antiperovskite InSc₃B by GGA-PBEsol => electrical resistivity at 300 K 106.5 μΩ-cm
TiRuCN (P3m1) by PET-OMat-S (machine-learned potential) => formation energy from the elements -0.20 eV/atom
ZnSe, (001)-plane biaxial strain: -1.5% by GGA-PBE => hole effective mass mh* harmonically averaged over directions 0.222 m0, strain-induced change in total energy 2.826 meV/atom, average in-plane stress (tensile positive) -1.164 GPa; vs expt.: unstrained ZnSe (F-43m): hole mass 0.6 m_e (density-of-states)
HfNbC2 (P4/mmm) by r²SCAN (remark: without LO-TO splitting) => highest-frequency Γ mode without LO–TO splitting 624 1/cm